Calculations on an isolated neutral C–Rb atom pair (ΔE = E_pair − ΣE_atom, lowest electronic state identified) with scalar-relativistic r2SCAN (remark: not checked against measurements) yield an interaction energy (0.125 Å apart) of 10427.3 eV, an interaction energy (0.15 Å apart) of 7516.7 eV, an interaction energy (0.2 Å apart) of 4342.5 eV, an interaction energy (0.25 Å apart) of 2802.0 eV, an interaction energy (0.3 Å apart) of 1913.3 eV and an interaction energy (0.35 Å apart) of 1322.3 eV. Calculations on an isolated neutral He–W atom pair (ΔE = E_pair − ΣE_atom, lowest electronic state identified) with scalar-relativistic LDA (remark: not checked against measurements; lacks spin-orbit coupling, which matters here) yield an interaction energy (2 Å apart) of 0.359 eV, an interaction energy (2.2 Å apart) of 0.187 eV, an interaction energy (2.4 Å apart) of 0.093 eV, an interaction energy (2.6 Å apart) of 0.039 eV, an interaction energy (2.8 Å apart) of 0.009 eV and an interaction energy (3 Å apart) of -0.007 eV. Calculations on an isolated pair of neutral Zn and Re atoms (lowest electronic state found, relative to the separate atoms) with scalar-relativistic LDA (remark: not checked against measurements) yield an interaction energy (0.8 Å apart) of 437.8 eV and an interaction energy (0.9 Å apart) of 261.2 eV. Calculations on an isolated pair of neutral K and Tl atoms (lowest electronic state found, relative to the separate atoms) with scalar-relativistic r2SCAN (remark: not checked against measurements) yield an interaction energy (0.7 Å apart) of 718.9 eV, an interaction energy (0.8 Å apart) of 435.1 eV and an interaction energy (0.9 Å apart) of 273.8 eV.